Relaxed structures from a DFT study of S at the coincidence interface of W(001) with TiN(001)

They can include metastable forms and reference structures, such as a clean host or a free molecule. Learned potentials proposed many of the starting structures, and made any amorphous part.

A periodic cell (N36STi36W70), relaxed in r2SCAN with the first 26 atoms held:
143
Lattice="6.3378 6.3378 0 -6.3378 6.3378 0 -0.3245 -0.1591 23.2528" pbc="T T T"
N -2.118 2.062 18.87
N -2.119 6.201 18.91
Ti 0.068 2.067 19.05
Ti -2.116 4.141 18.964
Ti 2.026 4.206 18.97
Ti -4.272 6.193 19.004
Ti 0.036 6.19 19.003
Ti 2.041 8.398 19.037
Ti 0.068 10.536 18.996
N -4.201 4.13 19.093
N -0.037 4.132 19.072
Ti 4.22 6.175 19.131
N -6.37 6.317 19.1
N 2.133 6.314 19.102
N -4.193 8.297 19.132
N -0.04 8.288 19.119
Ti -2.117 8.389 19.137
N -2.12 10.441 19.359
W -0.519 0.673 21.23
W -3.765 3.986 21.232
W -0.496 3.985 21.228
W 2.596 7.008 21.234
W -3.68 7.329 21.275
W -0.574 7.338 21.261
W 2.849 3.907 21.353
W -0.785 10.265 21.368
W -0.202 0.911 1.144
W -3.368 4.071 1.131
W -0.218 4.071 1.131
W -0.201 7.227 1.144
W 2.953 7.251 1.144
W 2.946 4.074 1.17
W -3.384 7.224 1.151
W -0.194 10.411 1.166
W -1.786 2.465 2.694
W 1.38 2.458 2.719
W -4.953 5.626 2.722
W -1.79 5.623 2.706
W 1.377 5.631 2.717
W 4.548 5.634 2.74
W 1.387 8.797 2.723
W -1.785 8.793 2.752
W -0.197 0.843 4.306
W -3.367 4.015 4.307
W -0.199 4.022 4.304
W 2.976 4.017 4.319
W -3.363 7.178 4.313
W -0.196 7.185 4.306
W 2.973 7.188 4.313
W -0.196 10.354 4.314
W 1.371 2.402 5.846
W -1.776 2.407 5.86
W -4.944 5.574 5.914
W -1.755 5.561 5.892
W 1.398 5.567 5.901
W 4.581 5.579 5.914
W -1.779 8.742 5.92
W 1.388 8.741 5.903
W -0.167 0.797 7.498
W -3.367 3.978 7.462
W -0.165 3.954 7.491
W 2.971 3.971 7.493
W -3.356 7.11 7.484
W -0.18 7.139 7.461
W 2.979 7.114 7.469
W -0.185 10.29 7.468
S 1.943 2.326 8.911
W -1.789 2.351 8.939
W -1.739 5.514 9.077
W 4.626 5.494 9.127
W 1.379 5.579 9.119
W -1.739 8.667 9.123
W 1.447 8.684 9.089
W -5.006 5.488 9.16
W 0.261 2.024 10.456
W -0.155 10.197 10.549
W -3.039 3.851 10.592
W 2.722 3.872 10.589
W -3.503 7.002 10.605
W -0.179 7.025 10.563
W 3.251 7.091 10.615
Ti -6.352 6.343 12.372
Ti 0.003 4.211 12.464
N 0.001 2.1 12.568
N -2.183 4.18 12.58
N -4.211 6.389 12.646
N -0.047 6.363 12.607
N 4.151 6.402 12.61
Ti -2.096 2.139 12.682
N 2.128 4.202 12.656
Ti -4.346 4.28 12.744
Ti -2.087 6.244 12.673
Ti 1.991 6.268 12.717
N -0.044 10.548 12.662
Ti -2.1 10.617 12.689
N 2.046 8.434 12.808
Ti -4.225 8.474 12.752
Ti -0.027 8.473 12.833
N -2.099 8.464 12.887
Ti -0.015 2.07 14.703
Ti -2.137 4.18 14.738
N -0.017 4.181 14.706
N -6.359 6.323 14.745
Ti 4.202 6.338 14.724
N -2.115 2.084 14.77
N -4.247 4.2 14.811
Ti 2.107 4.192 14.796
Ti -4.24 6.325 14.764
N -2.136 6.291 14.79
Ti -0.03 6.284 14.775
N 2.098 6.304 14.815
N -4.249 8.423 14.834
Ti -2.158 8.415 14.821
Ti 2.139 8.412 14.785
N -2.135 10.549 14.837
Ti -0.039 10.569 14.827
N -0.021 8.419 14.872
N 0 2.048 16.895
Ti -0.022 4.143 16.904
Ti -4.228 4.156 16.907
N -2.121 4.16 16.874
N 2.102 4.164 16.911
N -4.244 6.282 16.9
N -0.011 6.272 16.903
Ti 2.13 6.301 16.948
N 4.219 6.264 16.931
N 2.09 8.388 16.937
N -0.021 10.511 16.936
Ti -2.111 2.008 16.953
Ti -6.382 6.311 16.97
Ti -2.121 6.32 16.95
Ti -4.213 8.381 16.977
N -2.124 8.407 16.991
Ti -0.047 8.379 16.974
Ti -2.128 10.506 17.01
W -2.124 2.35 22.73
W -2.121 5.531 22.734
W 1.026 2.36 22.774
W -5.284 5.517 22.76
W 1.037 5.517 22.756
W 1.062 8.7 22.776
W 4.209 5.557 22.852
W -2.126 8.673 22.909

A periodic cell (N36STi36W71), relaxed in r2SCAN with the first 26 atoms held:
144
Lattice="6.3378 6.3378 0 -6.3378 6.3378 0 -0.3245 -0.1591 23.2528" pbc="T T T"
N -2.118 2.062 18.87
N -2.119 6.201 18.91
Ti 0.068 2.067 19.05
Ti -2.116 4.141 18.964
Ti 2.026 4.206 18.97
Ti -4.272 6.193 19.004
Ti 0.036 6.19 19.003
Ti 2.041 8.398 19.037
Ti 0.068 10.536 18.996
N -4.201 4.13 19.093
N -0.037 4.132 19.072
Ti 4.22 6.175 19.131
N -6.37 6.317 19.1
N 2.133 6.314 19.102
N -4.193 8.297 19.132
N -0.04 8.288 19.119
Ti -2.117 8.389 19.137
N -2.12 10.441 19.359
W -0.519 0.673 21.23
W -3.765 3.986 21.232
W -0.496 3.985 21.228
W 2.596 7.008 21.234
W -3.68 7.329 21.275
W -0.574 7.338 21.261
W 2.849 3.907 21.353
W -0.785 10.265 21.368
W -0.217 0.975 1.12
W -3.379 4.135 1.109
W -0.232 4.134 1.113
W 2.933 4.138 1.144
W -3.399 7.286 1.129
W -0.21 7.287 1.127
W 2.943 7.314 1.12
W -0.207 10.476 1.146
W 1.358 2.548 2.689
W -1.804 2.554 2.668
W -4.971 5.718 2.692
W -1.805 5.712 2.673
W 1.362 5.718 2.688
W 4.533 5.727 2.707
W -1.805 8.884 2.723
W 1.371 8.887 2.691
W -0.219 0.963 4.269
W -3.388 4.133 4.265
W -0.215 4.134 4.278
W 2.953 4.134 4.277
W -3.39 7.301 4.278
W -0.217 7.304 4.271
W 2.95 7.305 4.276
W -0.219 10.472 4.281
W -1.802 2.546 5.835
W 1.374 2.546 5.847
W -1.802 5.722 5.835
W 1.375 5.723 5.846
W -4.976 5.716 5.861
W 4.535 5.716 5.873
W -1.803 8.889 5.878
W 1.363 8.89 5.86
W -0.212 0.955 7.42
W -3.391 4.134 7.413
W -0.201 4.135 7.4
W 2.962 4.134 7.424
W -3.386 7.296 7.423
W -0.211 7.313 7.42
W 2.952 7.31 7.425
W -0.225 10.47 7.431
W -1.794 2.547 8.973
W 1.39 2.526 9.025
W -4.981 5.697 9.048
W -1.796 5.721 8.971
W 1.39 5.741 9.023
W 1.355 8.909 9.048
W 4.53 5.729 9.063
W -1.807 8.877 9.066
S -0.173 4.135 10.148
W -0.267 1.089 10.536
W -3.164 4.134 10.517
W 2.899 4.135 10.54
W -0.268 7.176 10.534
W -3.436 7.172 10.553
W 2.904 7.434 10.554
W -0.215 10.473 10.554
N -2.191 4.133 12.521
N -0.049 1.976 12.555
N 2.125 4.131 12.597
N -0.049 6.288 12.559
Ti -2.108 2.054 12.682
Ti -0.033 4.135 12.708
Ti -2.109 6.212 12.686
Ti 2.034 6.187 12.701
N -4.196 6.312 12.673
N 2.141 8.292 12.673
Ti -4.306 8.414 12.7
N -0.028 10.469 12.706
Ti -4.321 4.13 12.789
Ti -6.328 6.177 12.792
N 4.234 6.204 12.845
Ti 0.012 8.42 12.788
Ti -2.079 10.467 12.813
N -2.104 8.397 12.853
Ti -0.016 2.015 14.748
Ti -2.144 4.132 14.734
N -2.121 2.03 14.787
N -4.236 4.133 14.83
N -0.021 4.132 14.769
Ti 2.105 4.132 14.816
N -2.122 6.234 14.791
N 2.092 6.239 14.826
Ti -4.203 6.277 14.8
Ti -0.019 6.252 14.758
Ti 4.183 6.283 14.799
Ti -2.155 8.322 14.806
Ti 2.134 8.327 14.792
N -4.247 8.365 14.831
N -6.351 6.254 14.859
N -0.013 8.352 14.862
N -2.129 10.47 14.893
Ti -0.017 10.467 14.861
Ti -0.028 4.12 16.849
N 0.003 2.026 16.917
Ti -4.221 4.119 16.912
N -2.122 4.133 16.882
N 2.102 4.133 16.924
N -0.006 6.245 16.904
N -4.235 6.25 16.919
N 2.093 8.357 16.928
Ti -2.112 1.986 16.964
N 4.218 6.226 16.976
Ti -6.375 6.28 16.968
Ti -2.117 6.294 16.954
Ti 2.129 6.271 16.972
Ti -0.046 8.346 16.985
Ti -4.204 8.358 16.993
N -2.122 8.376 16.988
Ti -2.122 10.461 17.025
N -0.012 10.471 16.951
W -2.13 2.385 22.714
W -5.287 5.551 22.747
W -2.128 5.563 22.717
W 1.026 5.551 22.743
W 1.019 2.394 22.759
W 4.203 5.591 22.834
W 1.056 8.734 22.76
W -2.131 8.702 22.897

A slab (N36STi36W70), relaxed in r2SCAN with the first 26 atoms held:
143
Lattice="6.3378 6.3378 0 -6.3378 6.3378 0 0 0 34.14" pbc="T T F"
N 4.22 8.4 12.74
Ti -2.116 4.141 12.835
Ti 2.026 4.206 12.84
N -2.119 6.201 12.781
Ti 0.068 2.067 12.921
N -0.037 4.132 12.942
Ti -4.272 6.193 12.874
Ti 0.036 6.19 12.873
Ti 2.041 8.398 12.907
Ti 0.068 10.536 12.866
Ti 4.22 6.175 13.001
N 2.133 6.314 12.973
N 6.306 6.317 12.971
N -4.193 8.297 13.003
N -0.04 8.288 12.989
Ti -2.117 8.389 13.007
N 2.137 10.468 12.963
N -2.12 10.441 13.229
W -0.519 0.673 15.1
W -3.765 3.986 15.102
W -0.496 3.985 15.098
W 2.596 7.008 15.104
W -3.68 7.329 15.145
W -0.574 7.338 15.132
W 2.849 3.907 15.223
W -0.785 10.265 15.238
N -0.006 2.019 6.499
N -2.118 4.13 6.495
N 2.115 4.128 6.528
N -4.228 6.247 6.506
N -0.008 6.248 6.504
N 4.22 6.244 6.501
N -2.118 8.356 6.508
N 2.109 8.357 6.502
N -0.013 10.467 6.529
Ti 4.22 8.357 6.644
Ti -0.005 4.13 6.667
Ti -2.118 6.245 6.652
Ti 2.112 6.244 6.678
Ti -4.228 8.355 6.68
Ti -0.008 8.356 6.681
Ti -2.118 10.469 6.69
Ti 2.108 10.469 6.669
Ti -0.01 12.582 6.679
N -2.118 6.246 8.645
N 4.22 8.356 8.639
Ti 0.002 2.018 8.665
Ti -2.118 4.134 8.657
N -0.006 4.129 8.655
Ti 2.105 4.136 8.712
Ti -4.238 6.241 8.677
Ti 0.003 6.241 8.675
N 2.113 6.247 8.68
Ti 4.22 6.242 8.66
N -4.227 8.359 8.685
Ti -2.118 8.358 8.667
N -0.009 8.359 8.684
Ti 2.101 8.357 8.668
N -2.118 10.47 8.699
Ti -0.002 10.473 8.714
N 2.107 10.468 8.658
N -0.01 12.584 8.683
Ti -0.018 4.121 10.746
N 0.006 2.024 10.804
N -2.119 4.132 10.767
N 2.114 4.132 10.808
N -4.233 6.245 10.794
N -0.003 6.246 10.79
N 4.22 6.23 10.835
Ti -2.118 6.289 10.802
Ti 2.136 6.277 10.795
Ti -4.197 8.348 10.819
Ti -0.041 8.346 10.816
Ti 4.224 8.325 10.817
N -2.118 8.373 10.847
N 2.097 8.361 10.803
Ti -2.116 10.46 10.844
N -0.012 10.47 10.82
Ti 2.116 10.46 10.755
Ti -0.034 12.614 10.8
W -2.132 2.385 16.596
W 1.018 2.394 16.638
W -5.288 5.553 16.624
W -2.13 5.564 16.6
W 1.023 5.551 16.62
W 1.054 8.735 16.638
W 4.202 5.59 16.712
W -2.132 8.704 16.777
W -3.707 3.975 18.245
W -0.56 3.974 18.247
W -0.544 0.816 18.255
W 2.605 3.979 18.277
W -3.727 7.126 18.271
W -0.538 7.127 18.26
W 2.616 7.154 18.261
W -0.536 10.317 18.284
W -2.133 2.394 19.812
W 1.029 2.387 19.833
W -5.299 5.558 19.832
W -2.134 5.552 19.82
W 1.034 5.56 19.831
W 4.204 5.567 19.848
W 1.042 8.726 19.832
W -2.134 8.724 19.862
W -0.549 0.806 21.413
W -3.717 3.974 21.411
W -0.549 3.974 21.419
W 2.619 3.973 21.416
W -3.722 7.139 21.433
W -0.548 7.14 21.411
W 2.622 7.146 21.427
W -0.549 10.311 21.429
W -2.129 2.393 22.995
W 1.035 2.391 23.002
W -5.304 5.556 23.009
W -2.132 5.556 23
W 1.035 5.558 23.003
W 4.202 5.556 23.003
W -2.136 8.724 23.005
W 1.033 8.725 22.998
W -0.552 7.134 24.55
W -0.551 0.808 24.564
W -3.715 3.971 24.564
W -0.534 3.989 24.593
W 2.613 3.97 24.55
W -3.717 7.141 24.616
W 2.626 7.149 24.609
W -0.558 10.301 24.584
W -2.089 2.434 26.156
W 1.041 2.405 26.195
W -5.344 5.515 26.163
W 4.191 5.537 26.18
W -2.116 5.563 26.194
W 1.038 5.561 26.205
W -2.117 8.743 26.182
W 1.016 8.713 26.178
W 2.628 3.956 27.544
W -0.565 7.15 27.544
W -0.612 0.691 27.592
W -3.832 3.908 27.593
W -3.722 7.138 27.605
W 2.807 7.33 27.608
S -5.227 5.632 28.768

A slab (N36STi36W71), relaxed in r2SCAN with the first 26 atoms held:
144
Lattice="6.3378 6.3378 0 -6.3378 6.3378 0 0 0 34.14" pbc="T T F"
N 4.22 8.4 12.74
Ti -2.116 4.141 12.835
Ti 2.026 4.206 12.84
N -2.119 6.201 12.781
Ti 0.068 2.067 12.921
N -0.037 4.132 12.942
Ti -4.272 6.193 12.874
Ti 0.036 6.19 12.873
Ti 2.041 8.398 12.907
Ti 0.068 10.536 12.866
Ti 4.22 6.175 13.001
N 2.133 6.314 12.973
N 6.306 6.317 12.971
N -4.193 8.297 13.003
N -0.04 8.288 12.989
Ti -2.117 8.389 13.007
N 2.137 10.468 12.963
N -2.12 10.441 13.229
W -0.519 0.673 15.1
W -3.765 3.986 15.102
W -0.496 3.985 15.098
W 2.596 7.008 15.104
W -3.68 7.329 15.145
W -0.574 7.338 15.132
W 2.849 3.907 15.223
W -0.785 10.265 15.238
N -0.006 2.019 6.5
N -2.118 4.13 6.495
N 2.116 4.128 6.529
N -4.227 6.247 6.506
N -0.008 6.248 6.504
N 4.22 6.244 6.501
N -2.117 8.356 6.508
N 2.109 8.356 6.502
N -0.012 10.466 6.53
Ti 4.22 8.356 6.645
Ti -0.005 4.129 6.668
Ti -2.118 6.244 6.653
Ti 2.112 6.244 6.678
Ti -4.227 8.355 6.68
Ti -0.008 8.356 6.681
Ti -2.117 10.469 6.691
Ti 2.109 10.468 6.669
Ti -0.009 12.582 6.679
N -2.118 6.246 8.645
N 4.22 8.355 8.639
Ti 0.002 2.018 8.666
Ti -2.118 4.133 8.656
N -0.006 4.129 8.655
Ti 2.105 4.136 8.713
Ti -4.238 6.241 8.677
Ti 0.003 6.241 8.675
N 2.113 6.247 8.68
Ti 4.221 6.242 8.66
N -4.227 8.359 8.685
Ti -2.118 8.358 8.668
N -0.009 8.359 8.685
Ti 2.101 8.357 8.668
N -2.117 10.47 8.699
Ti -0.002 10.473 8.714
N 2.108 10.468 8.659
N -0.01 12.584 8.683
Ti -0.018 4.121 10.746
N 0.007 2.023 10.804
N -2.119 4.132 10.767
N 2.114 4.132 10.808
N -4.233 6.245 10.794
N -0.003 6.245 10.791
N 4.22 6.23 10.835
Ti -2.118 6.288 10.802
Ti 2.136 6.277 10.796
Ti -4.197 8.348 10.82
Ti -0.041 8.347 10.816
Ti 4.224 8.324 10.817
N -2.118 8.373 10.847
N 2.097 8.361 10.803
Ti -2.115 10.46 10.844
N -0.012 10.47 10.819
Ti 2.116 10.46 10.755
Ti -0.033 12.614 10.8
W -2.131 2.386 16.593
W 1.019 2.395 16.637
W -5.287 5.552 16.623
W -2.129 5.564 16.599
W 1.024 5.551 16.62
W 1.055 8.735 16.638
W 4.202 5.591 16.712
W -2.131 8.704 16.777
W -3.707 3.975 18.246
W -0.559 3.974 18.248
W -0.543 0.815 18.255
W 2.606 3.979 18.278
W -3.726 7.127 18.267
W -0.538 7.128 18.261
W 2.615 7.152 18.261
W -0.534 10.317 18.283
W -2.134 2.392 19.808
W 1.029 2.388 19.832
W -5.298 5.558 19.832
W -2.133 5.552 19.819
W 1.034 5.559 19.83
W 4.205 5.566 19.848
W 1.042 8.726 19.832
W -2.132 8.726 19.861
W -0.55 0.806 21.414
W -3.717 3.971 21.413
W -0.549 3.973 21.424
W 2.62 3.974 21.42
W -3.716 7.143 21.424
W -0.546 7.14 21.414
W 2.618 7.142 21.428
W -0.546 10.314 21.421
W -2.134 2.387 22.98
W 1.032 2.389 23.001
W -5.296 5.563 23.006
W -2.131 5.553 22.998
W 1.031 5.552 23.01
W 4.203 5.557 23.009
W -2.135 8.724 23.008
W 1.036 8.724 23.003
W -0.55 0.811 24.573
W -3.711 3.972 24.572
W -0.552 3.969 24.611
W 2.606 3.957 24.566
W -0.563 7.126 24.565
W 2.617 7.138 24.613
W -3.699 7.159 24.595
W -0.534 10.325 24.563
W -2.114 2.408 26.14
W 1.042 2.382 26.201
W 1.005 5.526 26.181
W 4.188 5.527 26.173
W -5.269 5.591 26.178
W -2.138 5.564 26.2
W 1.006 8.71 26.171
W -2.103 8.757 26.172
W 2.527 3.932 27.626
W 5.595 7.008 27.626
W -0.586 7.051 27.626
W -3.53 7.321 27.63
W 2.485 10.12 27.625
W -0.368 10.487 27.604
W 2.759 7.283 27.694
S 1.161 5.683 28.746

A slab (N36STi36W71), relaxed in r2SCAN with the first 26 atoms held:
144
Lattice="6.3378 6.3378 0 -6.3378 6.3378 0 0 0 34.14" pbc="T T F"
N 4.22 8.4 12.74
Ti -2.116 4.141 12.835
Ti 2.026 4.206 12.84
N -2.119 6.201 12.781
Ti 0.068 2.067 12.921
N -0.037 4.132 12.942
Ti -4.272 6.193 12.874
Ti 0.036 6.19 12.873
Ti 2.041 8.398 12.907
Ti 0.068 10.536 12.866
Ti 4.22 6.175 13.001
N 2.133 6.314 12.973
N 6.306 6.317 12.971
N -4.193 8.297 13.003
N -0.04 8.288 12.989
Ti -2.117 8.389 13.007
N 2.137 10.468 12.963
N -2.12 10.441 13.229
W -0.519 0.673 15.1
W -3.765 3.986 15.102
W -0.496 3.985 15.098
W 2.596 7.008 15.104
W -3.68 7.329 15.145
W -0.574 7.338 15.132
W 2.849 3.907 15.223
W -0.785 10.265 15.238
N -0.006 2.019 6.5
N -2.118 4.13 6.495
N 2.116 4.128 6.528
N -4.227 6.247 6.506
N -0.008 6.248 6.504
N 4.22 6.244 6.5
N -2.118 8.356 6.508
N 2.109 8.356 6.502
N -0.012 10.467 6.53
Ti 4.22 8.356 6.644
Ti -0.005 4.129 6.667
Ti -2.119 6.244 6.652
Ti 2.112 6.244 6.678
Ti -4.226 8.356 6.68
Ti -0.009 8.356 6.68
Ti -2.117 10.47 6.69
Ti 2.108 10.468 6.669
Ti -0.008 12.583 6.679
N -2.118 6.246 8.644
N 4.22 8.355 8.639
Ti 0.002 2.018 8.665
Ti -2.118 4.133 8.656
N -0.006 4.129 8.655
Ti 2.105 4.136 8.713
Ti -4.238 6.241 8.677
Ti 0.003 6.241 8.674
N 2.113 6.247 8.68
Ti 4.221 6.242 8.659
N -4.227 8.359 8.685
Ti -2.117 8.358 8.668
N -0.009 8.359 8.684
Ti 2.1 8.357 8.668
N -2.117 10.47 8.699
Ti -0.002 10.474 8.714
N 2.108 10.468 8.659
N -0.01 12.584 8.683
Ti -0.018 4.121 10.746
N 0.007 2.024 10.804
N -2.119 4.133 10.767
N 2.114 4.132 10.808
N -4.233 6.245 10.794
N -0.003 6.246 10.79
N 4.22 6.23 10.835
Ti -2.118 6.288 10.802
Ti 2.136 6.277 10.795
Ti -4.197 8.348 10.819
Ti -0.041 8.346 10.816
Ti 4.224 8.325 10.817
N -2.118 8.374 10.847
N 2.097 8.361 10.803
Ti -2.115 10.46 10.844
N -0.012 10.47 10.82
Ti 2.116 10.46 10.755
Ti -0.033 12.614 10.8
W -2.131 2.386 16.594
W 1.019 2.395 16.637
W -5.287 5.553 16.622
W -2.129 5.565 16.599
W 1.024 5.552 16.62
W 1.055 8.735 16.637
W 4.203 5.591 16.712
W -2.13 8.705 16.778
W -3.705 3.977 18.246
W -0.557 3.977 18.246
W -0.542 0.817 18.256
W 2.607 3.982 18.276
W -3.724 7.129 18.268
W -0.536 7.13 18.26
W 2.617 7.156 18.259
W -0.534 10.319 18.284
W -2.131 2.396 19.811
W 1.031 2.39 19.831
W -5.298 5.56 19.826
W -2.132 5.554 19.818
W 1.036 5.562 19.834
W 4.208 5.569 19.847
W 1.045 8.73 19.831
W -2.131 8.727 19.864
W -0.548 0.809 21.413
W -3.714 3.975 21.412
W -0.546 3.978 21.422
W 2.624 3.977 21.418
W -3.715 7.145 21.425
W -0.544 7.145 21.413
W 2.624 7.148 21.427
W -0.545 10.315 21.422
W -2.128 2.394 22.993
W 1.035 2.399 22.999
W -5.301 5.56 22.991
W -2.123 5.558 22.997
W 1.035 5.559 23.015
W 4.199 5.562 23.009
W -2.133 8.727 23.018
W 1.04 8.722 23.003
W -0.556 0.828 24.565
W -3.695 3.966 24.564
W -0.53 3.993 24.611
W 2.604 3.974 24.558
W -0.547 7.126 24.558
W 2.621 7.144 24.603
W -3.698 7.161 24.583
W -0.561 10.298 24.561
W -5.299 5.562 26.061
W -2.099 2.425 26.156
W 1.059 2.391 26.189
W 4.17 5.538 26.187
W -2.13 5.582 26.189
W 1.039 5.563 26.245
W -2.126 8.735 26.211
W 1.015 8.693 26.185
W 2.64 3.919 27.574
W -3.825 7.035 27.647
W -0.604 7.167 27.575
W -0.373 10.481 27.633
W -0.585 0.605 27.65
W -3.916 3.938 27.65
W 2.844 7.369 27.653
S -5.235 5.627 29.101

A slab (N36STi36W71), relaxed in r2SCAN with the first 26 atoms held:
144
Lattice="6.3378 6.3378 0 -6.3378 6.3378 0 0 0 34.14" pbc="T T F"
N 4.22 8.4 12.74
Ti -2.116 4.141 12.835
Ti 2.026 4.206 12.84
N -2.119 6.201 12.781
Ti 0.068 2.067 12.921
N -0.037 4.132 12.942
Ti -4.272 6.193 12.874
Ti 0.036 6.19 12.873
Ti 2.041 8.398 12.907
Ti 0.068 10.536 12.866
Ti 4.22 6.175 13.001
N 2.133 6.314 12.973
N 6.306 6.317 12.971
N -4.193 8.297 13.003
N -0.04 8.288 12.989
Ti -2.117 8.389 13.007
N 2.137 10.468 12.963
N -2.12 10.441 13.229
W -0.519 0.673 15.1
W -3.765 3.986 15.102
W -0.496 3.985 15.098
W 2.596 7.008 15.104
W -3.68 7.329 15.145
W -0.574 7.338 15.132
W 2.849 3.907 15.223
W -0.785 10.265 15.238
S -2.12 10.461 3.951
Ti -2.119 10.466 6.075
N -0.006 2.018 6.512
N -2.119 4.13 6.498
N -4.229 6.249 6.518
N -0.008 6.249 6.517
N 2.108 8.356 6.514
N 2.106 4.13 6.577
N 4.22 6.247 6.566
N -2.118 8.356 6.572
Ti 4.219 8.376 6.643
N -0.005 10.468 6.577
Ti -0.013 4.13 6.666
Ti -2.118 6.225 6.651
Ti 2.118 6.234 6.67
Ti -4.219 8.368 6.671
Ti -0.017 8.369 6.672
Ti 2.116 10.469 6.667
Ti -0.018 12.571 6.67
N -2.118 6.256 8.639
N 4.22 8.346 8.633
Ti -0.009 2.023 8.662
Ti -2.119 4.136 8.658
N 0.009 4.13 8.651
Ti 2.172 4.135 8.703
Ti -4.229 6.236 8.674
Ti -0.009 6.235 8.672
N 2.108 6.248 8.671
Ti 4.221 6.191 8.665
N -4.231 8.358 8.676
Ti -2.118 8.407 8.672
N -0.005 8.358 8.676
Ti 2.111 8.364 8.665
N -2.117 10.469 8.745
Ti -0.07 10.474 8.704
N 2.092 10.469 8.655
N -0.007 12.585 8.674
Ti -0.021 4.12 10.746
N 0.008 2.024 10.804
N -2.119 4.132 10.77
N 2.118 4.133 10.811
N -4.235 6.245 10.794
N -0.002 6.246 10.791
N 4.22 6.228 10.835
Ti -2.118 6.289 10.803
Ti 2.137 6.277 10.779
Ti -4.197 8.348 10.804
Ti -0.042 8.347 10.802
Ti 4.223 8.326 10.818
N -2.119 8.378 10.848
N 2.095 8.361 10.803
N -0.016 10.47 10.822
Ti 2.118 10.459 10.754
Ti -0.036 12.614 10.786
Ti -2.116 10.46 10.936
W -2.131 2.384 16.593
W 1.019 2.394 16.636
W -5.288 5.553 16.623
W -2.129 5.564 16.6
W 1.025 5.552 16.62
W 1.054 8.733 16.637
W 4.202 5.59 16.711
W -2.131 8.704 16.777
W -3.707 3.974 18.247
W -0.559 3.974 18.247
W -0.544 0.814 18.257
W 2.606 3.978 18.277
W -3.725 7.126 18.266
W -0.537 7.127 18.261
W 2.616 7.153 18.261
W -0.534 10.316 18.284
W -2.133 2.392 19.811
W 1.029 2.386 19.831
W -5.299 5.556 19.831
W -2.133 5.55 19.819
W 1.035 5.558 19.833
W 4.206 5.564 19.847
W 1.042 8.726 19.831
W -2.132 8.724 19.864
W -0.55 0.803 21.415
W -3.717 3.97 21.413
W -0.549 3.972 21.421
W 2.62 3.971 21.418
W -3.717 7.141 21.419
W -0.548 7.139 21.412
W 2.62 7.142 21.426
W -0.547 10.311 21.423
W -2.131 2.388 22.987
W 1.031 2.39 22.999
W -5.3 5.557 23
W -2.129 5.55 22.997
W 1.03 5.551 23.007
W 4.201 5.556 23.007
W -2.135 8.722 23.013
W 1.036 8.72 23.002
W -0.554 0.813 24.573
W -3.706 3.965 24.572
W -0.543 3.977 24.613
W 2.599 3.959 24.555
W -0.56 7.117 24.555
W 2.618 7.138 24.597
W -3.699 7.156 24.574
W -0.549 10.307 24.571
W -2.113 2.407 26.148
W -5.272 5.585 26.145
W 1.052 2.388 26.197
W 1.027 5.546 26.218
W 4.17 5.514 26.169
W -2.13 5.571 26.198
W -2.133 8.724 26.213
W 0.995 8.69 26.167
W 2.61 3.941 27.571
W 5.628 6.948 27.63
W -0.574 7.129 27.571
W -3.697 7.159 27.584
W 2.811 7.333 27.644
W 2.43 10.148 27.629
W -0.342 10.515 27.64
